First-principles data

[DFT-r2SCAN] ZrCr2H4 (space group I41/a): ΔH_f = -0.22 eV per atom
[DFT-r2SCAN] K3Li2Au (space group P4/nmm): ΔH_f = -0.17 eV per atom
[r²SCAN+rVV10] In3AsTe2Br2 (space group P3m1): ΔH_f = -0.58 eV per atom
[DFT-r2SCAN] LaAlSi (lanthanum aluminum silicide) (space group P63/mmc): ΔH_f = -0.72 eV per atom
[DFT-PBE] HfNbCN (space group P4/mmm): ΔH_f = -1.08 eV per atom
[r²SCAN+rVV10] tetragonal PbSnF4: ΔH_f = -2.53 eV per atom
[DFT-r2SCAN] Th-Ru-Al compound ThRu2Al (space group Fm-3m): ΔH_f = -0.47 eV per atom
[DFT-PBEsol] LiAl2Se3I (space group Cm): ΔH_f = -0.91 eV per atom